{"formula": "amorphous InGaZnO4 of low density (4.75 g/cm³)", "case": "O atom (neighbours Ga at 1.86 Å (which has 4 O), Ga at 1.92 Å (4 O), In at 2.10 Å (5 O); 2.63 Å from the defect) at an O vacancy holding one H (charge +1; as H on metal; the missing O was bonded to 1 In, 2 Ga and 1 Zn; nearest metals Ga at 1.9 Å, Ga at 2.2 Å, In at 2.3 Å, Zn at 2.5 Å and Ga at 3.0 Å)", "xc": "LAK on r2SCAN geometries", "remark": "such values missed their lab check; a learned potential made the glass", "quadrupole coupling C_Q of ¹⁷O [MHz]": 5.18, "field-gradient asymmetry η": 0.51}